First-principles data

With r2SCAN+rVV10 with HSE06 band edges, we obtain for selenium on the bismuth site in orthorhombic BiSbSe₃ a zero-phonon line for hole capture in charge state 0 of 0.82 eV, a relaxation energy E_rel (hole capture, initial charge 0) of 0.53 eV, a mean phonon energy of the q → q + 1 hole-capture transition with q = 0 of 9 meV, a lower-bound Huang-Rhys factor for capture of a hole by the defect with charge 0 of 60.0 and a classical activation barrier to radiationless hole capture at a centre of charge 0 of 0.04 eV.
Calculations on vacancy-mediated oxygen self-diffusion in Nb₅Ba₂O₉ [P4/mmm] (path: the easiest) with r2SCAN on a learned potential's paths yield a migration barrier of 1.56 eV.
With hybrid DFT (HSE06), we obtain for Mn₂BaO₃(010) [Immm] (top layer Mn2BaO3, then Mn2BaO3, from the bulk band edges) a CBM depth below vacuum of 1.4 eV.
With r2SCAN with HSE06 band edges, we obtain for Ge on Al's site in alpha-Al2O3 [R-3c] a (+/−) level relative to the valence band maximum of 5.65 eV, a (+/−) level's depth below the conduction band minimum of 2.45 eV, a (−/2−) level relative to the valence band maximum of 7.94 eV, a (−/2−) level's depth below the conduction band minimum of 0.16 eV, a (2−/3−) level relative to the valence band maximum of 8.01 eV and a (2−/3−) level's depth below the conduction band minimum of 0.09 eV.